DFT results

DFT-PBEsol run on tetragonal Y2SeO6 (I-42m, no. 121), -1% biaxial strain in the (110) plane finished: energy relative to the unstrained cell = 2.376 meV/atom, mean in-plane stress, positive in tension = -2.691 GPa
N12 run on monoclinic Hg3Cd2S2Se3 (Cm, no. 8), -3.6% biaxial strain in the (100) plane, other dimensions held finished: energy relative to the unstrained cell = 29.32 meV/atom, mean in-plane stress, positive in tension = -4.814 GPa